cesium lithium silver telluride CsLiAg<sub>2</sub>Te<sub>2</sub> (#164) | SevenNet-0+D3(BJ) (machine-learned potential) | ΔH<sub>f</sub>: -0.6 eV atom⁻¹